Calculated properties

NH2 adsorbed on bare diamond(100), with symmetric dimers (2×1) (coverage 0.99 per nm², intact) was studied in RPBE-D3//r²SCAN+rVV10 (remark: the same calculation in r2SCAN+rVV10 missed its lab check), where its adsorption energy (negative if bound) equals -3.38 eV.
Within r²SCAN+rVV10//rev-vdW-DF2, the reaction RhCl(CO)2* → RhCl(CO)* + CO* on Si-terminated MnP-type RhSi(011) (axes b < a < c) precovered with 20.2 Rh per nm² (1.58 nm² of surface per periodic cell) (remark: the same calculation in rev-vdW-DF2 missed its lab check on clean surfaces' barriers; the surface itself rearranges; the clean surface's value is doubtful) is found to have an energy of the transition state less that on the clean surface, both relative to the gas of -1.91 eV.